Simulation summary

bare Ru(0001), bis(ethylcyclopentadienyl)ruthenium adsorbed on a full inhibitor layer of pyridine (bound by pyridine → pyridine*; 2.5 per nm²), less one molecule per cell,, 1.57 nm² cell
functional: optB88-vdW//r2SCAN+rVV10
remark: not checked against measurements
adsorption energy for molecular (undissociated) adsorption, negative if favourable: -1.35 eV